Computed values

## hydroxylated α-Al2O3(0001), with 15.3 bridging OH per nm², surface O atom (bonded to H and 2 Al, and to W of the adsorbate; donating 2 H bonds to O; level with the adsorbate-free surface's top heavy atom; one of 2 alike) beside the adsorbed product of the step O-H* + W(NtBu)2(NMe2)2 → O-W(NtBu)2(NMe2)* + HNMe2, coverage 0.73 per nm²
r²SCAN+rVV10 results
remark: the product may have lower forms
O-H bond distance: 0.98 angstrom
shortest O–Al bond length: 1.84 angstrom
longest O-Al bond distance: 2.00 angstrom
O–W bond length to the adsorbate: 2.38 angstrom
minimum d(H···A) for hydrogen bonds donated to O: 2.03 angstrom

## single ZrS$_{2}$ sheet placed on a single polar sheet of CuInP$_{2}$Se$_{6}$, √3×√3 on 1×1 cells, rotated by 30°, the polar layer strained to fit, the polar layer's dipole towards ZrS2, which lies on its side with the Cu
rev-vdW-DF2 with spin-orbit coupling results
remark: not checked against measurements; rough, as the gap is nearly or fully closed
calculated band gap E$_{g}$: 0.1 eV

## hexagonal vanadium disilicide [P6$_{2}$22, #180], free-standing 0.41 nm thick (10-11) film, 9 atomic layers, both faces Si-terminated and cut 0.60 Å above the next Si layer
RPBE on rescaled r²SCAN geometries results
g(E$_{F}$), electronic density of states per atom at the Fermi level: 0.523 states/(eV atom)

## reaction RhCp(CO)2* → RhCp(CO)* + CO* on Rh(211)
harmonic transition-state theory on rev-vdW-DF2 results
remark: this method missed its lab check on barriers; a bond is so stretched that an adsorbate may be little more than its pieces; the path may not begin at the reactant's pose; it probably has a faster way to split
decadic logarithm of the forward rate coefficient in s⁻¹ at 200 °C: 11.1
decadic logarithm of the forward rate coefficient in s⁻¹ at 300 °C: 11.4
decadic logarithm of the forward rate coefficient in s⁻¹ at 400 °C: 11.7

## intermediate of the gas-phase ligand exchange Nb((CH3)3CN)(N(CH3)2)3 + SiH2I2 → Nb((CH3)3CN)(N(CH3)2)2I + SiH2IN(CH3)2, singlet, with both the old and the new bonds
r²SCAN-D4//ωB97X-D3(BJ) results
remark: not checked against measurements
H$_{rel}$ (298 K, separated reactants as zero): -37.5 kJ/mol

## otherwise H-covered Si(001)-2×1, band of the antisymmetric deformation of SiH3 bonded to Ge (2 modes per cell) at the reacting site after the step SiH4(g) → SiH3* + H* (at the two atoms of one dimer (bare Ge and bare Ge)), 2.4 nm² cell
DFT-PBEsol results
remark: not checked against measurements; the product may have lower forms
out-of-plane IR intensity per cell: 1.5 km/mol

## gas-phase reaction [ZnCl(OAc)]2 → 2 ZnCl(OAc)
a collision-limit estimate on ωB97M-V//PBE0-D3(BJ) results
remark: not checked against measurements
log10 of the upper limit to the high-pressure-limit rate constant (s⁻¹) at 300 °C: 8.6

## aluminum nitride, beryllium at the aluminum position complexed with silicon at the aluminum position (Be$_{Al}$–Si$_{Al}$), charge 0, atom: Si with 4 N at 1.74 to 1.80 Å, part of the defect
DFT (r2SCAN) results
Si Bader charge q (ground state): 3.01 e

## Ge–Si oxidation reaction between ClO⁻ and the GeH(SiH$_{3}$)$_{2}$–SiH$_{3}$ molecular cluster model of SiGe in aqueous solution, 3 further explicit waters, etchant at 1 mol/L, multistep oxidation
ωB97M-V/SMD//B3LYP-D4 results
remark: this method missed its lab check; the change with temperature is unreliable; only the oxidant's O transfer was searched, and its Cl transfer may be much faster; ωB97M-V's barriers for Ge and SiGe are far above those from measured etch rates
activation free energy at 80 °C (largest rise from the reactants or any earlier minimum): 62.2 kJ/mol
log₁₀(k$_{TST}$/s⁻¹) per bond (80 °C, [etchant] = 1 M): 3.7

## insertion reaction GeH$_{4}$ + SiF$_{2}$ → GeH$_{3}$SiHF$_{2}$ in the gas phase
ωB97X-D3(BJ) results
separation in the product of the germanium and hydrogen atoms whose bond was cleaved: 3.29 angstrom
Mayer bond index for the cleaved Ge-H bond in the product: 0.00
product Ge-Si bond length (bond formed by the reaction): 2.36 angstrom
Mayer bond order of the new Ge-Si bond in the product: 0.96
product Si-H bond length (bond formed by the reaction): 1.48 angstrom
Mayer bond order of the new Si-H bond in the product: 0.94

## a-InZnO (In:Zn = 1:2), O atom (bonded to 2 In and 2 Zn; 3.57 Å from the defect) at an O vacancy (charge +2; the missing O was bonded to 5 Zn; nearest metals Zn at 2.0 Å, Zn at 2.1 Å, Zn at 2.1 Å, Zn at 2.5 Å and Zn at 2.5 Å)
DFT (r2SCAN) results
remark: not checked against measurements; a learned potential made the glass; includes a lasting rearrangement of the glass; without the cell's charged background, about 0.2 eV higher per unit of positive charge; with the core hole its sign may differ
initial-state ΔBE(O 1s) vs. the O mean in the defect-free film: 0.05 eV
initial-state O 1s core-level binding energy shift relative to the same atom in the defect-free structure: -0.07 eV

## reaction Ru(C6H6)(chd)(g) + 17/2 CH3OH(g) → Ru(s) + 17/2 CO(g) + 12 CH4(g), chd: 1,3-cyclohexadiene
rev-vdW-DF2 results
remark: this method missed its lab check, putting depositions too far uphill
ΔE$_{rxn}$ (electronic): -0.35 eV
reaction free energy at 200 °C with each gas at 1 bar: -8.98 eV
reaction free energy at 300 °C with each gas at 1 bar: -10.52 eV
reaction free energy at 400 °C with each gas at 1 bar: -12.04 eV